V2Ni13 in P-1
functional: DFT-r2SCAN
number of 3d electrons per vanadium atom in filled states: 4.0
barycentre of the filled part of the V 3d band referenced to the Fermi energy: -2.69 eV
number of 3d electrons per nickel atom in filled states: 8.8
barycentre of the filled part of the Ni 3d band referenced to the Fermi energy: -2.26 eV

NaSb2F7·H2O in P21/c
functional: DFT-r2SCAN
effective mass of electrons: 2.30 m0

orthorhombic Ti3VC2 in Imma
functional: DFT-r2SCAN
mean net atomic charge of Ti from Bader analysis: 1.25 e
mean net atomic charge of V from Bader analysis: 0.87 e
mean net atomic charge of C from Bader analysis: -2.31 e

tetragonal Ti2Ru3Sn in P4/mmm
functional: DFT-r2SCAN
number of 5p electrons per tin atom in filled states: 2.6
barycentre of the filled part of the Sn 5p band referenced to the Fermi energy: -5.00 eV

monoclinic RbTl2SbO4 in Cm
functional: DFT-r2SCAN
distance between the nearest antimony and oxygen atoms: 1.87 Å
distance between the nearest thallium and oxygen atoms: 2.48 Å
distance between the nearest rubidium and oxygen atoms: 2.67 Å

CaMg14TiO16 in P4/mmm
functional: r2SCAN+U
VB1–VB2 splitting in the spin channel of the VBM: 0.02 eV

monoclinic ZrV2Te6 in C2/m
functional: r2SCAN+rVV10
total magnetic moment per atom: 0.34 Bohr magnetons per atom

monoclinic C3H5KN4O3S in P21/c
functional: r2SCAN+rVV10
c-axis electron effective mass: 4.3 m0
electron effective mass along b: 11 m0

cubic Cs3HTe in Pm-3m
functional: r2SCAN+rVV10
number of 5p electrons per cesium atom in filled states: 6.0
centroid of the occupied Cs 5p PDOS (E_VBM = 0): -8.77 eV
number of 1s electrons per hydrogen atom in filled states: 1.7
centroid of the occupied H 1s PDOS (E_VBM = 0): -1.10 eV
number of 5s electrons per tellurium atom in filled states: 1.8
centroid of the occupied Te 5s PDOS (E_VBM = 0): -8.87 eV

tetragonal YFeNiGe2 in I-4m2
functional: DFT-r2SCAN
orbital-resolved DOS at EF for Y 4d (eV⁻¹ per Y atom): 0.61
orbital-resolved DOS at EF for Fe 3d (eV⁻¹ per Fe atom): 1.28
orbital-resolved DOS at EF for Ni 3d (eV⁻¹ per Ni atom): 0.53
orbital-resolved DOS at EF for Ge 4s (eV⁻¹ per Ge atom): 0.022
orbital-resolved DOS at EF for Ge 4p (eV⁻¹ per Ge atom): 0.20

rhombohedral AuScSe2 in R-3m
functional: DFT-HSE06
calculated minimum direct band gap: 2.22 eV
calculated fundamental gap including spin–orbit effects: 1.34 eV
calculated min. direct gap (incl. SOC): 2.07 eV

orthorhombic Mg5CrRh6 in Immm
functional: DFT-r2SCAN
bulk modulus K: 138 GPa

orthorhombic CeRhSn2 in Cmcm
functional: DFT-r2SCAN
electric field gradient (EFG) Vzz at rhodium nuclei: -5.05 ×10²¹ V/m²
Rh-site field-gradient asymmetry parameter: 0.68

hexagonal AgAuGa2O4 in P-6m2
functional: DFT-r2SCAN
band gap pressure coefficient: 14.1 meV/GPa
calculated volumetric deformation potential of the energy gap: -2.32 eV
calculated volume deformation potential of the minimum direct band gap: -4.70 eV
bulk modulus under hydrostatic loading: 164 GPa

rhombohedral Ac2HfP2N6 in R-3m
functional: r2SCAN shifted to the HSE06 gap
refractive index n (λ → ∞): 2.49
high-frequency dielectric constant ε∞: 6.18
refractive index at 589 nm: 2.59
birefringence in the long-wavelength limit: 0.084
Δn(589 nm): 0.086
Abbe number (νd): 20

trigonal Tl3BiNp2O9 in P-3m1
functional: r2SCAN+U
distance between the nearest neptunium and oxygen atoms: 2.02 Å
distance between the nearest bismuth and oxygen atoms: 2.34 Å
distance between the nearest thallium and oxygen atoms: 3.04 Å